Calculated properties

Formula; Space group; Functional; Remark; Result
tantalum(IV) selenide; Pm; r²SCAN+rVV10; -; elastic constant (C46) 3.0 GPa
Ba2PdGe; R3m; r²SCAN+rVV10; -; "elastic constant (C11) 48.0 GPa; elastic constant (C12) 23.7 GPa; elastic constant (C13) 3.8 GPa; elastic constant (C33) 22.6 GPa; elastic constant (C44) 1.5 GPa; elastic constant (C14) 0.8 GPa"
chromium sesquiselenide; C2/m; DFT (r2SCAN); -; "elastic constant (C11) 116 GPa; elastic constant (C12) 42.1 GPa; elastic constant (C13) 36.8 GPa; elastic constant (C22) 135 GPa; elastic constant (C23) 50.1 GPa; elastic constant (C33) 146 GPa"
IrSiTe; P21/c; DFT (r2SCAN); -; "elastic constant (C11) 250 GPa; elastic constant (C12) 75.7 GPa; elastic constant (C13) 79.2 GPa; elastic constant (C22) 326 GPa; elastic constant (C23) 75.7 GPa; elastic constant (C33) 269 GPa"
BaAl2Si2O8; C2/c; DFT (r2SCAN); -; "elastic constant (C11) 154 GPa; elastic constant (C12) 43.9 GPa; elastic constant (C13) 71.3 GPa; elastic constant (C22) 189 GPa; elastic constant (C23) 60.9 GPa; elastic constant (C33) 125 GPa"
Li3Sr2TaN4; Pnnm; DFT (r2SCAN); -; "elastic constant (C11) 182 GPa; elastic constant (C12) 52.3 GPa; elastic constant (C13) 68.1 GPa; elastic constant (C22) 172 GPa; elastic constant (C23) 46.1 GPa; elastic constant (C33) 153 GPa"
Sc2FePt3Si4; P-4m2; DFT (r2SCAN); -; "elastic constant (C11) 208 GPa; elastic constant (C12) 106 GPa; elastic constant (C13) 146 GPa; elastic constant (C33) 190 GPa; elastic constant (C44) 58.2 GPa; elastic constant (C66) 65.5 GPa"
Na3Sb3O6(AsO4)2; P21/c; DFT (r2SCAN); -; "elastic constant (C11) 191 GPa; elastic constant (C12) 19.7 GPa; elastic constant (C13) 51.5 GPa; elastic constant (C22) 226 GPa; elastic constant (C23) 65.5 GPa; elastic constant (C33) 172 GPa"
C6H4Cl2CoN2; Pnma; r²SCAN+rVV10; elastically unstable; "elastic constant (C11) 24.8 GPa; elastic constant (C12) 6.6 GPa; elastic constant (C13) 4.2 GPa; elastic constant (C22) 37.1 GPa; elastic constant (C23) 3.3 GPa; elastic constant (C33) 16.8 GPa"
Mg4InSn5; P4/mmm; DFT (r2SCAN); -; "elastic constant (C11) 68.7 GPa; elastic constant (C12) 36.2 GPa; elastic constant (C13) 41.8 GPa; elastic constant (C33) 50.4 GPa; elastic constant (C44) 9.0 GPa; elastic constant (C66) 4.4 GPa"
dipotassium sodium citrate; P-1; r²SCAN+rVV10; -; "elastic constant (C11) 65.3 GPa; elastic constant (C12) 27.1 GPa; elastic constant (C13) 12.5 GPa; elastic constant (C22) 71.4 GPa; elastic constant (C23) 23.4 GPa; elastic constant (C33) 39.4 GPa"
AuRu(SO4)2; P-1; DFT (r2SCAN); -; "elastic constant (C24) -2.9 GPa; elastic constant (C25) 12.7 GPa; elastic constant (C26) -26.7 GPa; elastic constant (C34) -18.8 GPa; elastic constant (C35) 40.5 GPa; elastic constant (C36) -24.5 GPa"